DFT results

Calculations on the initial uptake of RuO4 after the inhibitor 1,2,4-triazole (100 Pa; a full layer wherever it stays) on clean TiN(100) vs. a-SiO2 with 4.1 OH/nm² (partial pressure of the precursor: 10 Pa) with transition-state theory on rev-vdW-DF2//r2SCAN+rVV10 (no better than guessing on published processes) (remark: this method missed its lab check on sticking probabilities; first steps on ideal surfaces, not a film's selectivity; one patch of a glass that a learned potential made; the limits are for a further step that takes 1 s or no time; the slab has a lower form; this approach missed its lab check on selectivity; uptake on TiN(100) is rough) yield a lower limit of lg(r_TiN(100)/r_SiO2) at 150 °C of -6.5, a lower limit of lg(r_TiN(100)/r_SiO2) at 250 °C of -5.2, a lower limit of lg(r_TiN(100)/r_SiO2) at 350 °C of -4.3, an upper bound on log10(r_TiN(100)/r_SiO2) at 150 °C of 6.0, an upper bound on log10(r_TiN(100)/r_SiO2) at 250 °C of 7.2 and an upper bound on log10(r_TiN(100)/r_SiO2) at 350 °C of 8.0.